Calculated properties

We ran r2SCAN+rVV10 on rescaled rev-vdW-DF2 geometries on a layer of atomic H on the Al/Rh-terminated RhAl(110) surface (10.6 at./nm² of H) (remark: the same calculation in rev-vdW-DF2 missed its lab check on pure metals) and found that its mean adsorption energy per H atom (H taken from gaseous ½ H2, negative if exothermic) is -0.42 eV.
When a layer of atomic H on the Cu(111) surface (9.9 at./nm² of H) is calculated with RPBE on rescaled rev-vdW-DF2 geometries (remark: the same calculation in rev-vdW-DF2 missed its lab check on pure metals), the mean adsorption energy per H atom (H taken from gaseous ½ H2, negative if exothermic) is -0.06 eV.